At the ωB97X-D3(BJ) level, the gas-phase reaction HfCpCl3 + Si(OCH3)(OSiH3)3 → Hf(CH3O)CpCl2 + SiCl(OSiH3)3 (second reactant: a molecular model of a methoxy group; surface modeled: silica) shows a length of the reacting Hf–Cl bond in the first reactant of 2.35 Å, a Hf-Cl Mayer BO (reacting bond, reactant 1) of 1.10, a Hirshfeld charge of Hf in the first reactant of 0.56 e, a reacting Si-O bond distance in reactant 2 of 1.62 Å, a Si–O Mayer bond order in the second reactant (reacting bond) of 1.24 and a Hirshfeld partial charge on Si at the reaction site of the second reactant of 0.6 e. According to ωB97X-D3(BJ), the pre-reactive complex for the protonolysis reaction HfCl₄ + CH₃OH → Hf(CH₃O)Cl₃ + HCl in the gas phase (singlet spin state) has a length of the Hf–Cl bond that is cleaved in the reaction of 2.37 Å, a Mayer bond order (MBO) of the Hf–Cl bond cleaved during the reaction of 1.01, a length of the H–O bond that is cleaved in the reaction of 0.97 Å, a Mayer bond order (MBO) of the H–O bond cleaved during the reaction of 0.94, a Hf–O distance (bond formed in the reaction) of 2.30 Å and a MBO of the Hf–O bond that forms in the reaction of 0.33. According to ωB97X-D3(BJ), the gas-phase protolysis HfF4 + HCl → HfClF3 + HF has a distance between the newly bonded Hf and Cl atoms in the first product of 2.34 Å, a first-product Mayer bond order for the newly created Hf–Cl bond of 1.08, a Hirshfeld charge q(Hf) in the first product of 0.96 e, an interatomic distance R(H-F) of the newly created bond in the second product of 0.93 Å and a Mayer bond index for the H-F bond formed in the second product of 0.97.